DFT results

1. gas-phase ligand exchange SnCl2 + SiH3N(CH3)2 → Sn(N(CH3)2)Cl + SiH3Cl: ωB97X-D3(BJ) Sn-N distance (new bond in the first product) 2.01 Å, Sn-N Mayer bond order (new bond in the first product) 1.04, Hirshfeld charge on the Sn in the first product 0.40 e, Si-Cl distance (new bond in the second product) 2.05 Å, Si-Cl Mayer bond order (new bond in the second product) 1.13, Hirshfeld charge on the Si in the second product 0.34 e